Calculated properties

| compound | space group | system | theory | remark | result |
|---|---|---|---|---|---|
| SbS$_{2}$ | C2/m, monoclinic | -1.5% biaxial strain in the (001) plane | LDA | - | hole mass (harmonic mean over directions) 0.336 m_e |
| KNaMnCl6 | P312 | - | PBEsol | doubtful | hole mass (harmonic mean over directions) 5.090 m_e |
| Al$_{6}$Si$_{5}$ | R$\bar{3}$c, rhombohedral | +1% uniaxial strain along [0001] | TPSS | - | hole mass (harmonic mean over directions) 0.364 m_e; energy relative to the unstrained cell 0.891 meV/atom; uniaxial stress, positive in tension 1.506 GPa |
| Al$_{3}$N$_{2}$P | Cmc2$_{1}$, orthorhombic | - | SCAN+rVV10 | doubtful | hole mass (harmonic mean over directions) 0.970 m_e |
| Mg$_{3}$ZnPb$_{2}$S$_{4}$Se$_{2}$ | P1, triclinic | on the lattice of Mg3ZnCd2S4Se2 | PBEsol | - | hole mass (harmonic mean over directions) 0.899 m_e |
| GaAl$_{4}$P$_{4}$As | R3m, rhombohedral | - | PBEsol | - | hole mass (harmonic mean over directions) 0.329 m_e |
| Lu$_{3}$AlO$_{6}$ | Cmc2$_{1}$, orthorhombic | - | PBEsol | doubtful | hole mass (harmonic mean over directions) 1.923 m_e |
| Cs$_{2}$PdO$_{2}$ | Immm, orthorhombic | on the lattice of Rb2PdO2 | LMBJ | - | hole mass (harmonic mean over directions) 1.448 m_e |
| Ba2TaNbO7 | Amm2 | - | PBEsol | doubtful | hole mass (harmonic mean over directions) 1.813 m_e |
| GaAlTe$_{2}$ | P$\bar{6}$m2, hexagonal | - | SCAN+rVV10 | - | hole mass (harmonic mean over directions) 0.289 m_e |
| TlNbO4 | P2/c | on the lattice of InNbO4 | r2SCAN | doubtful | hole mass (harmonic mean over directions) 1.415 m_e |
| MgZn$_{3}$Se$_{4}$ | P$\bar{4}$3m, cubic | - | mBEEF | - | hole mass (harmonic mean over directions) 0.371 m_e |